Calculated properties

We ran r²SCAN with spin–orbit coupling on AgCuIn2Te4 (#82) (remark: The undoped crystal's own electrons and holes change the coefficient by 10 μV/K or more up to 10¹⁸ per cm³ at 600 K and up to 10¹⁹ at 900 K, and the second set's often at heavier doping and lower temperature too. Those values, of which some even have their sign reversed, hang on the gap, and on giving electrons and holes the same relaxation time. r2SCAN usually makes a gap too narrow. HSE06 gives these bands a gap of 0.75 eV) and found that its intrinsic a-axis conductivity per unit relaxation time (σ_a/τ) at room temperature is 0.0035 ×10¹⁸ per Ω m s, its intrinsic a-axis conductivity per unit relaxation time (σ_a/τ) at T = 600 K is 0.15 ×10¹⁸ per Ω m s, its intrinsic a-axis conductivity per unit relaxation time (σ_a/τ) at T = 900 K is 0.64 ×10¹⁸ per Ω m s, its undoped electrical conductivity over relaxation time along the c axis at room temperature is 0.0032 ×10¹⁸ per Ω m s, its undoped electrical conductivity over relaxation time along the c axis at 600 K is 0.14 ×10¹⁸ per Ω m s and its undoped electrical conductivity over relaxation time along the c axis at 900 K is 0.57 ×10¹⁸ per Ω m s.
We ran r²SCAN with spin–orbit coupling on BeSiAsP (Cc) and found that its σ/τ (undoped, 600 K) is 2.8e-05 ×10¹⁸ per Ω m s and its σ/τ (undoped, 900 K) is 0.0039 ×10¹⁸ per Ω m s.
We ran r²SCAN with spin–orbit coupling on Ba2Cu3P4 (#72) (remark: The undoped crystal's own electrons and holes change the coefficient by 10 μV/K or more up to 10²¹ per cm³ at 300 K, up to 10²¹ at 600 K and up to 10²¹ at 900 K, and the second set's often at heavier doping and lower temperature too. Those values, of which some even have their sign reversed, hang on the overlap, and on giving electrons and holes the same relaxation time. r2SCAN can close a real gap. HSE06 gives these bands no gap) and found that its σ/τ (undoped, 300 K) is 170 ×10¹⁸ per Ω m s, its σ/τ (undoped, 600 K) is 160 ×10¹⁸ per Ω m s and its σ/τ (undoped, 900 K) is 160 ×10¹⁸ per Ω m s.
We ran HSE06 with spin–orbit coupling on Ba2Se3Te (#71) and found that its intrinsic a-axis conductivity per unit relaxation time (σ_a/τ) at room temperature is 47 ×10¹⁸ per Ω m s, its intrinsic a-axis conductivity per unit relaxation time (σ_a/τ) at T = 600 K is 46 ×10¹⁸ per Ω m s, its intrinsic a-axis conductivity per unit relaxation time (σ_a/τ) at T = 900 K is 46 ×10¹⁸ per Ω m s, its undoped electrical conductivity over relaxation time along the b axis at room temperature is 770 ×10¹⁸ per Ω m s, its undoped electrical conductivity over relaxation time along the b axis at 600 K is 740 ×10¹⁸ per Ω m s and its undoped electrical conductivity over relaxation time along the b axis at 900 K is 720 ×10¹⁸ per Ω m s.